Computed values

CuBaSb (11-20) in P6₃/mmc, No. 194 (film thickness 9.1 Å) was studied in N12-SX, where its ionization energy equals 3.4 eV.
Within rMS-RPBEl, BiZr₂O₂ (101) in I4/mmm, No. 139 (film thickness 7.1 Å) is found to have an ionization energy of 2.4 eV.
Within BEEF-vdW, Hg₂MgSe₃ (010) in Imm2, No. 44 (film thickness 12.9 Å) is found to have an ionization energy of 6.0 eV.
Li₆AsSb (11-20) in P-6m2, No. 187 (film thickness 4.5 Å) was studied in GGA-PBEsol, where its ionization energy equals 3.4 eV.
Within GGA-PBEsol, ZnMgTe₂ (010) in Pna2₁, No. 33 (film thickness 13.3 Å) is found to have an ionization energy of 5.6 eV.
Within r²SCAN, the (001) surface of KTcO3 in P21/m (19.6 Å film) is found to have an ionization energy of 3.8 eV.
InScN₂ (11-20) in P3m1, No. 156 (film thickness 5.3 Å) was studied in HSE, where its ionization energy equals 5.0 eV.
The (010) surface of BaMnF4 in Cmc21 (22.6 Å film) was studied in HSEsol (remark: not the ground state), where its ionization energy equals 5.7 eV.
A film, in (001) orientation, of WZnO₄ (film thickness ca. 8 Å, Miller indices {101} referred to the underlying tetragonal lattice) was studied in GAM, where its ionization energy equals 7.0 eV.
Within GGA-PBEsol, Zn₂SrCs₂S₄ (110) in C2/m, No. 12 (film thickness 11.8 Å) is found to have an ionization energy of 4.9 eV.
Within HSEsol, Zr substituting for Sc in a sheet of ScOBr (1-in-8 replacement) (remark: doubtful) is found to have an ionization energy of 4.5 eV.
Within r²SCAN, the (100) surface of In4GaAs5 in I-4m2 (6.4 Å film) is found to have an ionization energy of 5.1 eV.
Within GGA-PBEsol, HgK₂Te₂ (010) in C2/m, No. 12 (film thickness 3.5 Å) is found to have an ionization energy of 4.5 eV.
RuGdO₄ (001) in P2₁/c, No. 14 (film thickness 10.8 Å) was studied in MS-B86bl (remark: not the ground state; doubtful), where its ionization energy equals 4.5 eV.
Within r²SCAN, CoPTe (100) in Pca2₁, No. 29 (film thickness 11.6 Å) is found to have an ionization energy of 4.9 eV.
Within r²SCAN, Bi₂AcLi₂Rb (11-20) in P-3m1, No. 164 (film thickness 4.9 Å) is found to have an ionization energy of 3.3 eV.
A freestanding sheet of Al₂Mg₂S₃Te₂ in P-3m1, No. 164 (number of layers: 1) was studied in rVV10, where its ionization energy equals 5.4 eV.
Mo₂VCsO₈ (10-10) in P-3m1, No. 164 (film thickness 14.7 Å) was studied in GGA-PBEsol, where its ionization energy equals 4.2 eV.
Within MS1, ZnHgBeTe₃ (010) in Imm2, No. 44 (film thickness 6.4 Å) is found to have an ionization energy of 5.0 eV.
ZnHg₃Se₄ (100) in I-42m, No. 121 (film thickness 6.0 Å) was studied in HSE, where its ionization energy equals 6.5 eV.
Within HSE, a neutral vacant Se site in a sheet of VSe₂H (supercell size: 48 atoms) is found to have an ionization energy of 5.6 eV.
Within r²SCAN, TiLiTe₂ (11-20) in P-3m1, No. 164 (film thickness 9.7 Å) (remark: doubtful) is found to have an ionization energy of 4.6 eV.
The (100) surface of MgZn4Se5 in I-4 (9.0 Å film) was studied in HSEsol, where its ionization energy equals 6.3 eV.
Within LDA, Sn₂Pb₃SeTe₄ (001) in I4/mmm, No. 139 (film thickness 15.8 Å) is found to have an ionization energy of 4.3 eV.